Task: estimate the HSE06 (partly with r2SCAN force constants) + T-matrix and Boltzmann transport result for a C-on-Sb substitution (CSb) in aluminium antimonide (AlSb) (charge -1, no free-carrier scattering, 1e20 defects/cm³) (remark: the same calculation in r2SCAN missed its lab check on dopants that give free carriers; the defect's scattering is probably a little low).
Answer: reduction of the lattice thermal conductivity at 300 K 62 % and added thermal resistivity at 300 K 23 m K/kW

Q: What does HSE06 hybrid DFT give for V_O + H near the interface of a-SiO2 on a-InGaZnO4 (2.2 Å into the amorphous InGaZnO4 from interface 1) (remark: one site in one model; one charge is only metastable; the glass itself may hold the carrier; the passivant doesn't stay bonded at the defect; includes a wider rearrangement of the stack; its depth differs with its charge; this method missed its lab check)?
A: The transition level above valence band of amorphous InGaZnO4 (+3/+1) is 2.71 eV.

Q: What does PBE0-D3(BJ)//ωB97X-D3(BJ) give for the gas-phase dissociative electron attachment e⁻ + Zr(SH)2 → Zr(SH)⁻ (rearranged) + SH (remark: not checked against measurements; a ground state's spin is unsure)?
A: The thermochemical threshold energy at 0 K is 1.53 eV.

Task: estimate the rev-vdW-DF2 on r2SCAN+rVV10 geometries result for the reaction Si-O + HF → Si-F + H-O of one molecule with one Si-O bond in amorphous SiO2 of low density (lowest found in a search over such bonds) (remark: the same calculation in r2SCAN+rVV10 missed its lab check on reaction energies; the glass is a bond-switching model).
Answer: reaction energy (from the free gas and the empty glass, negative if favourable) -0.69 eV

Q: What does r2SCAN-D4//ωB97X-D3(BJ) give for gaseous S2 (name: disulfur)?
A: The adiabatic ionization energy is 9.58 eV.

Q: What does r2SCAN meta-GGA give for D019 Al3Y(0001) roughened by 0.5 monolayer of its own atoms on random lattice sites (mean of 2 samples, 137 Å² surface cell) (remark: not checked against measurements)?
A: The fraction of reflected electrons that keep their in-plane wavevector is 0.49 and the fraction of electrons reflected into another band is 0.39.

Q: What does r2SCAN meta-GGA give for interstitial F at the asymmetric 70° grain boundary (10 -6 -4 1)/(8 -6 -2 -9) in hcp Ru (site ranked 3 of 79 from the most stable by a learned potential, 0.99 solute atoms per nm²)?
A: The shortest F-Ru distance is 2.03 Å, the Bader charge of the F solute is -0.71 e and the Voronoi volume of the F solute is 13.3 Å³.

Task: estimate the r2SCAN meta-GGA result for Pb-doped polar orthorhombic Hf0.5Zr0.5O2 (Pca2₁) with Pb on 6.25% of cation sites and charge-compensating vacancies on 3.12% of O sites (stress-free, one quasi-random Hf15Zr15Pb2O62 cell) (remark: not checked against measurements).
Answer: mean optical permittivity 4.98

Task: estimate the r2SCAN + T-matrix and Boltzmann transport result for a vacancy on O's site in monoclinic gallia (fourfold O site, neutral, averaged over directions) (remark: this method missed its lab check; a lower structure may have been missed; this charge state may not be the stable one).
Answer: lattice thermal conductivity at 300 K (1e17 defects/cm³) 18.7 W/(m K), lattice thermal conductivity at 300 K (1e18 defects/cm³) 18.7 W/(m K), lattice thermal conductivity at 300 K (1e19 defects/cm³) 18.2 W/(m K), lattice thermal conductivity at 300 K (1e20 defects/cm³) 15.2 W/(m K) and lattice thermal conductivity at 300 K (1e21 defects/cm³) 8.71 W/(m K)

Task: estimate the r2SCAN+rVV10 result for Ba-doped polar orthorhombic ZrO2 (Pca2₁) with Ba on 3.12% of cation sites and charge-compensating vacancies on 1.56% of O sites ((001) film at -1% biaxial strain, one quasi-random Zr31BaO63 cell).
Answer: volume per cation site 33.75 Å³, mean polar displacement of the anions from their fluorite sites 0.302 Å and mean in-plane stress (positive if tensile) -4.3 GPa

Q: What does r2SCAN meta-GGA give for layered hexagonal (held flat) AlN with In on 8.33% of the cation sites (clamped to the wurtzite phase's (0001) plane at -1% biaxial strain, one quasi-random Al44In4N48 cell) (remark: not checked against measurements)?
A: The energy relative to the wurtzite film is 555.5 meV per formula unit.

Task: estimate the r2SCAN+rVV10 result for polar orthorhombic (Pca21) ZrO2 ((111) film at -1% biaxial strain, uniform polarization reversal with the polar and spacer layers swapping roles).
Answer: volume per cation site (at the transition state) 33.74 Å³ and theoretical band gap (at the transition state) 4.72 eV

Task: estimate the LAK on r2SCAN geometries result for an O atom (bonded to 2 In, 1 Ga and 1 Zn; 2.66 Å from the defect) at interstitial H (charge -1; as a hydroxyl; nearest metals Ga at 2.4 Å, Zn at 2.6 Å, Zn at 2.6 Å, In at 2.8 Å and Ga at 2.9 Å) in In-Ga-Zn oxide (amorphous, 2:2:1 metal atomic ratio) (remark: such values missed their lab check; a learned potential made the glass; it may ionize in a larger cell; metals trap two of the electrons, and in HSE06 such forms are almost never as stable as charge +1).
Answer: quadrupole coupling C_Q of ¹⁷O 1.71 MHz

Q: What does rev-vdW-DF2 give for the band of the Si-H stretch of SiH bonded to four Si (one mode per cell) at the reacting site after the step Si2H6(g) → Si2H5* + H* (at an adatom and the nearest rest atom (bare Si and bare Si)) on clean Si(111)-2×2 with adatoms (1.5 nm² cell) (remark: the product may have lower forms)?
A: The mean length of the stretching bonds is 1.511 Å.

Task: estimate the DD-RSH-CAM result for Si in an interstitial position (Si_i) in 3R-indium(II) selenide.
Answer: distance from the Si atom to its nearest neighbour, Se (charge +2) 2.72 Å and distance from the Si atom to its nearest neighbour, Se (charge 0) 2.38 Å

Task: estimate the r2SCAN meta-GGA result for a Ga atom (bonded to 4 O; 3.32 Å from the defect) at interstitial H (charge +1; as a hydroxyl; nearest metals Ga at 2.4 Å, Zn at 2.4 Å, Ga at 2.6 Å, Ga at 3.1 Å and Ga at 3.2 Å) in amorphous oxide of Ga and Zn in the atomic ratio 5:1 (remark: such values missed their lab check; a learned potential made the glass).
Answer: quadrupole coupling C_Q of ⁷¹Ga -17.6 MHz and field-gradient asymmetry η 0.10